Computed values

Task: estimate the N12 result for the B<sub>N</sub> defect in Zr<sub>3</sub>AlN (Cmcm, #63) (substitution level 1/6).
Answer: N(E) within ~0.4 eV of E<sub>F</sub> 0.625 states/eV per atom